At the rev-vdW-DF2 level, the MoF5 adsorbate on a tetragonal MoSi2(112) slab with Si termination and a pre-existing Cl adlayer of 6.5 atoms nm⁻² (surface cell area 1.24 nm²) (remark: the surface itself rearranges; the layer rearranges into a higher form than its reference, and a lower one may exist; may include a further rebuilding of the surface) shows a d(F_ads–Si_surf), shortest of 1.69 angstrom and a largest Mo-F bond length inside the adsorbate of 2.33 angstrom. According to rev-vdW-DF2, IrF6 adsorbed on Si-terminated IrSi(011) (axes b < a < c) precovered with 3.8 N(CH3)2 per nm² (surface cell area 1.57 nm²) (remark: the layer rearranges into a higher form than its reference, and a lower one may exist) has a d(F_ads–Si_surf), shortest of 1.71 angstrom and a largest Ir-F bond length inside the adsorbate of 2.18 angstrom.